DFT results

AuSbTe [C2/c]
functional: r²SCAN
formation energy ΔEcp relative to the most competing phases: -42 meV/atom

LiAu2Ga [Fm-3m]
functional: r²SCAN
formation energy ΔEcp relative to the most competing phases: -7 meV/atom
density of states at the Fermi energy: 0.25 per eV per atom

Li2In3 [I41/amd]
functional: r²SCAN
formation energy ΔEcp relative to the most competing phases: 13 meV/atom
density of states at the Fermi energy: 0.28 per eV per atom

ordered GeSb0.5P1.5 [Pnma]
functional: r²SCAN
formation energy ΔEcp relative to the most competing phases: 7 meV/atom

Ti3Ag3O [P4/mmm]
functional: r²SCAN
formation energy ΔEcp relative to the most competing phases: 54 meV/atom
density of states at the Fermi energy: 0.37 per eV per atom

RbCd4As3 [P4/mmm]
functional: r²SCAN+rVV10
formation energy ΔEcp relative to the most competing phases: 6 meV/atom

KTlTe3 [C2/c]
functional: r²SCAN+rVV10
formation energy ΔEcp relative to the most competing phases: 10 meV/atom

KBr2Cl [P2/m]
functional: r²SCAN+rVV10
formation energy ΔEcp relative to the most competing phases: 28 meV/atom

SrI2 [Pbcn]
functional: r²SCAN+rVV10
formation energy ΔEcp relative to the most competing phases: 30 meV/atom

CePtSn [F-43m]
functional: r²SCAN
formation energy ΔEcp relative to the most competing phases: 69 meV/atom

NaTaO3 [R3c]
functional: r²SCAN
formation energy ΔEcp relative to the most competing phases: -53 meV/atom

Na2WO4 [C2/c]
functional: r²SCAN+rVV10
formation energy ΔEcp relative to the most competing phases: 28 meV/atom

TbTl [Cmcm]
functional: r²SCAN
formation energy ΔEcp relative to the most competing phases: -18 meV/atom

PaGeAs [P4/nmm]
functional: r²SCAN
formation energy ΔEcp relative to the most competing phases: 16 meV/atom
density of states at the Fermi energy: 0.46 per eV per atom

KBrCl2 [Pbca]
functional: r²SCAN+rVV10
formation energy ΔEcp relative to the most competing phases: -45 meV/atom

CsPCl6 [R-3]
functional: r²SCAN+rVV10
formation energy ΔEcp relative to the most competing phases: 21 meV/atom

RbSrAu2Sb2 [P-3m1]
functional: r²SCAN+rVV10
formation energy ΔEcp relative to the most competing phases: 2 meV/atom
density of states at the Fermi energy: 0.21 per eV per atom

Na2CdSe2 [Cmc21]
functional: r²SCAN+rVV10
formation energy ΔEcp relative to the most competing phases: 1 meV/atom

Ba2NHI2 [P21/c]
functional: r²SCAN+rVV10
formation energy ΔEcp relative to the most competing phases: -44 meV/atom

K3TlAl4Te8 [Cc]
functional: r²SCAN
formation energy ΔEcp relative to the most competing phases: 3 meV/atom

CaPb2GeS4 [R-3m]
functional: r²SCAN
formation energy ΔEcp relative to the most competing phases: 89 meV/atom

ordered Zr0.5Ti0.5N [R-3m]
functional: r²SCAN
formation energy ΔEcp relative to the most competing phases: 51 meV/atom
density of states at the Fermi energy: 0.40 per eV per atom

ZrNI [Cc]
functional: r²SCAN+rVV10
formation energy ΔEcp relative to the most competing phases: 55 meV/atom

Mg5ScAl7Si5N18 [P1]
functional: r²SCAN
formation energy ΔEcp relative to the most competing phases: 30 meV/atom